{"formula": "trigonal In2Sc3YN6", "sg": "P3m1, no. 156", "case": "+1.5% biaxial strain in the (10-10) plane", "xc": "PET-OMat-S (machine-learned potential)", "lowest optical phonon at the zone centre (negative if imaginary) [cm⁻¹]": 65.33}
{"formula": "TiO3", "sg": "P6322", "case": "on the lattice of IrO3", "xc": "DFT (LDA)", "calculated band gap [eV]": 0.0}